DFT results

A neutral Al vacancy in LiAlSe2 [R-3m] (28-atom cell, from the pure elements) was studied in DFT-LDA, where its formation energy equals 4.6 eV.
Within MACE-MPA-0 (machine-learned potential), a neutral Ge vacancy (site 3 of 6) in SnGe$_3$Si$_3$ [Imm2] (28 atoms per supercell, pure elements as reference) is found to have a formation energy of 2.4 eV.
Within HSE06 hybrid DFT, GaIn$_3$Te$_2$Se$_2$ [Cm] is found to have a theoretical band gap of 0.6 eV.
Within vdW-DF, N substituting for O (4-fold site) in Ca4Al6O13 [I-43m] (1 in 26) is found to have a largest spin moment on one atom of 0.914 μB.
The (100) surface of BaBiO2Br [I4mm] (8.1 Å film) was studied in GGA-PBE, where its ionization potential equals 4.8 eV.
Within DFT-LDA, the (111) surface of cubic K2PtBr6 [Fm-3m] (11.5 Å film) is found to have an electron affinity of 5.3 eV.
Within PBE+D3(BJ), a sheet of NbMoSe4 [Pmma] (2 layers) is found to have a work function of 5.5 eV.
Within GGA-PBE, the (010) surface of Si2P2O [Cmc21] (9.5 Å film) is found to have a surface energy of 0.7 J/m².
Within GGA-PBEsol, NiZnS4 [P21/c] is found to have a formation energy of -0.4 eV per atom.
Within GGA-PBE, SnGeSe$_2$ [Pm] is found to have a volume of 26 Å³ per atom.
The (110) surface of anatase-type SnO$_2$ [I4$_1$/amd] (4.3-Å-thick slab) was studied in GGA-PBE (remark: doubtful: it includes the strain energy of another functional's geometry), where its surface energy equals 1.5 J/m².
Within GGA-PBEsol, Cu substituting for Li in LiC6 [P6/mmm] (under -3% of biaxial strain in the (0001) plane, 1 in 6) (remark: doubtful) is found to have a lattice constant c of 4.061 Å.
A sheet of CoSO [P3m1] (2 layers) was studied in rev-vdW-DF2, where its cleavage energy equals 0.7 J/m².
GaInSb$_2$ [Cm] was studied in TPSS, where its density of states within about 0.4 eV of the Fermi level equals 0.053 states/eV per atom.
NbMo3Se5Te3 [P3m1] was studied in r2SCAN meta-GGA (remark: doubtful: it includes the strain energy of another functional's geometry), where its formation energy equals -0.6 eV per atom.
Within r²SCAN+SOC, NbVN$_2$ [Cmc2$_1$] is found to have a theoretical band gap of 0.0 eV.
The (010) surface of MgCdZn2O4 [Cm] (6.6 Å film) was studied in GGA-PBEsol, where its ionization potential equals 5.9 eV.
Within SevenNet-0 (machine-learned potential), the (001) surface of high-temperature clinoenstatite (MgSiO$_3$) (9.9-Å-thick slab) is found to have a surface energy of 1.1 J/m².
An In substitutional on W in MoWTe$_4$ [P$\bar{6}$m2] (site fraction 1/4) was studied in PET-OMat-S (machine-learned potential) (remark: doubtful: it includes the strain energy of another functional's geometry), where its substitution energy equals 2.0 eV.
Within GGA-PBE, a (11-20) film of In$_2$PAs (thickness ≈ 10 Å, indexed as {110} in the underlying cubic cell, Sb substituted for the outermost In) is found to have a density of states within about 0.2 eV of the Fermi level of 0.666 states/eV per atom.
Within GGA-PBE, the (110) surface of GeSiO$_4$ [C222$_1$] (5.0-Å-thick slab) (remark: doubtful: it includes the strain energy of another functional's geometry) is found to have a surface energy of 0.6 J/m².
Within GGA-PBE, a (010) film of FeNiB (about 8 Å thick ({100} on the underlying tetragonal axes), with Mn for the outermost Fe) is found to have a net magnetic moment of 1.0 μB per atom.
Ru$_3$Sc$_2$ZrP$_3$ [Amm2] was studied in MACE-MPA-0 (machine-learned potential), where its formation energy equals -1.2 eV per atom.
Within GGA-PBE, Cl substituting for O (site 2 of 3) in thortveitite-type Cd2As2O7 [C2/m] (1 in 21) is found to have a substitution energy of 1.9 eV.